Calculated properties

Rb2ZnNiF6 (space group Fm-3m) / r²SCAN+U / field gradient Vzz (Rb) 0.00 ×10²¹ V/m² / field gradient Vzz (Zn) 0.014 ×10²¹ V/m² / field gradient's asymmetry (Zn) 0.00 / quadrupole coupling size (Zn) 0.041 MHz / highest NQR line (Zn) 0.012 MHz / field gradient Vzz (Ni) 0.00 ×10²¹ V/m²